DFT results

HSEsol gives the (110) surface of PtGe2 [Pnnm] (4.2 Å film) a vacuum work function of 5.18 eV. HSE06 gives a neutral F vacancy (site 1 of 2) in Li2MgCoF6 [R3] (40-atom cell) a net spin magnetic moment per cell of 11 μ_B and a largest on-site spin moment of 2.731 μ_B. M08-SO predicts that CsRbS2 [Imm2] has a calculated width of the largest electronic gap close to E$_{F}$ of 4.054 eV and a calculated E$_{LUMO}$ − E$_{HOMO}$ of 4.054 eV. revTPSS gives orthorhombic Ni$_{3}$IrCo$_{2}$GeSi$_{5}$ [Pmm2] a magnetization M of 0.08 μB/atom. r2SCAN+D3(BJ) predicts that a neutral Cl vacancy in a sheet of Cu2MoCl6 (36-atom cell) (remark: doubtful) has a vacuum work function of 5.95 eV. PBEsol predicts that the Pb$_{Bi}$ defect in cubic BiNb$_{3}$ [Pm-3n] (on 1 of 8 sublattice sites) has a substitutional energy of 0.33 eV. r2SCAN+D3(BJ) gives TeAsCl [P3m1] a directional harmonic mean hole mass ⟨1/m$_{h}$*⟩⁻¹ of 0.852 mₑ. r2SCAN+SOC predicts that the neutral He$_{i}$ defect in monoclinic Sn$_{2}$Au$_{9}$Ca$_{3}$ [C2/m] (28 atoms/cell) has a density of states within about 0.4 eV of the Fermi energy of 0.338 states/eV per atom. MACE-MPA-0 (machine-learned potential) predicts that monoclinic SnCu$_{4}$SiTe$_{6}$ [Cm] has a cell volume per atom of 28.1 Å³ per atom. HSE06 predicts that Ta substituting for Y in YVO4 [C2/c] (1 in 4) has a calculated E$_{LUMO}$ − E$_{HOMO}$ of 2.089 eV, a net spin magnetic moment per cell of 2 μ_B and a largest on-site spin moment of 0.937 μ_B. HSE06 gives monoclinic gadolinium disulfide (GdS$_{2}$) [P2$_{1}$/c] a calculated width of the largest electronic gap close to E$_{F}$ of 0.873 eV, a calculated E$_{LUMO}$ − E$_{HOMO}$ of 0.873 eV and a largest on-site spin moment of 7.021 μ_B. LDA gives a (100)-oriented surface of tetragonal Fe$_{2}$La$_{3}$N$_{3}$P$_{2}$ [I4/mmm] (7.5 Å slab) a vacuum work function of 3.06 eV. SevenNet-0 (machine-learned potential) gives orthorhombic Hg$_{3}$SnSe$_{4}$ [Pmn2$_{1}$] an E$_{form}$ of -0.23 eV/atom. HSE06 gives rutile tungsten dioxide (remark: doubtful) a density of states within about 0.2 eV of the Fermi energy of 0.171 states/eV per atom. HSE06 predicts that a (001)-oriented surface of monoclinic Nb$_{2}$Hf$_{2}$C$_{3}$ [C2/m] (5.3 Å slab) (remark: doubtful: it includes the strain energy of another functional's geometry) has a surface energy σ of 2.53 J/m2. r2SCAN gives a (110)-oriented surface of tetragonal PtFeTi$_{2}$ [P4/mmm] (6.0 Å slab) a vacuum work function of 4.43 eV. PBEsol gives the (010) surface of Ga3NPSb [Cm] (7.5 Å film) an electron affinity (EA) of 3.82 eV. r2SCAN predicts that a (110)-oriented surface of tetragonal Ru$_{4}$Nb$_{3}$Ta [P4/mmm] (6.4 Å slab) has an average nearest-neighbour interatomic distance of 2.650 Å, a slab thickness d between the centres of the outermost atoms of 4.557 Å and a shortest interatomic distance of 2.601 Å. optB88-vdW gives the neutral Se$_{i}$ defect in orthorhombic Pb$_{5}$S$_{3}$SeTe [Imm2] (supercell size: 30 atoms, reference: pure elements) (remark: doubtful: it includes the strain energy of another functional's geometry) a defect formation energy of 1.73 eV. r2SCAN predicts that the Mg$_{Ti}$ defect in AlTi$_{2}$C MAX phase [P6$_{3}$/mmc] (on 1 of 16 sublattice sites) has a lattice constant a of 3.060 Å, a c-axis length of 13.79 Å, a mean dopant–neighbour distance over the 3 closest atoms of 2.236 Å and a relative change in mean atomic volume of 0.861 %. HSE06+D3(BJ) predicts that a sheet of Zr2TaSe6 [C2/m] (1 layer) has a vacuum work function of 5.01 eV. r2SCAN+D3(BJ) gives an isolated sheet of monoclinic Sn$_{2}$V$_{2}$S$_{3}$Se$_{5}$ [Cm] (1 layer thick) a magnetization M of 0.18 μB/atom. PBEsol+U+SOC gives PuOCl [P4/nmm] a largest on-site spin moment of 4.682 μ_B and a magnitude of the largest atomic orbital magnetic moment of 3.665 μ_B. BLYP predicts that a (110)-oriented surface of monoclinic Sn$_{2}$Au$_{3}$Sb$_{2}$ [C2/m] (4.0 Å slab) (remark: doubtful: it includes the strain energy of another functional's geometry) has a surface energy σ of 0.16 J/m2. revM06 predicts that tetragonal RuCaO$_{4}$ [I4$_{1}$] has a calculated E$_{LUMO}$ − E$_{HOMO}$ of 4.116 eV and a largest on-site spin moment of 1.230 μ_B. r2SCAN predicts that a (101)-oriented surface of tetragonal Sn$_{4}$CuCo [P4/mmm] (10.8 Å slab) has a density of states within about 0.2 eV of the Fermi energy of 0.465 states/eV per atom. PBEsol gives N substituting for Si (site 3 of 3) in Fe4TiSi3 [P4/mmm] (1 in 12) a density of states within about 0.4 eV of the Fermi energy of 0.380 states/eV per atom. r2SCAN+SOC gives a (110)-oriented surface of tetragonal Ir$_{5}$MoTi$_{4}$ [P4/mmm] (8.1 Å slab) (remark: doubtful: it includes the strain energy of another functional's geometry) a surface energy σ of 2.56 J/m2. PBEsol gives rhombohedral potassium azide (KN$_{3}$) [R-3m] a conduction-band effective mass of 1.09 mₑ. r2SCAN predicts that the (110) surface of AuGeP2 [I-42d] (5.9 Å film) has a calculated VBM–CBM gap of 0.00 eV. PET-OMat-S (machine-learned potential) gives EuHg3 [P63/mmc] (remark: not the ground state; without LO-TO splitting) a maximum zone-center phonon frequency (no LO-TO splitting) of 95 cm⁻¹. HSE06 gives the point defect Mn_W^0 in MnWO4 [P-1] (36-atom simulation cell, with respect to the elemental phases) (remark: doubtful: it includes the strain energy of another functional's geometry) a defect formation energy of 1.77 eV.